Computed values

LDA predicts that Cl5Li2Lu [I4/m] (-2.25% uniaxial strain along [110], other dimensions held) (remark: doubtful) has a harmonic mean of the directional hole effective masses of 1.087 m_0.